At the GFN1-xTB (tight binding) level, hexagonal WPtMo2S8 (tungsten platinum molybdenum sulfide) (space group #187) (remark: doubtful: it relaxed to a cell whose proportions differ from the given one's by over 8%) shows a lowest optical-branch frequency at the BZ center (negative for an imaginary mode) of -121.8 1/cm.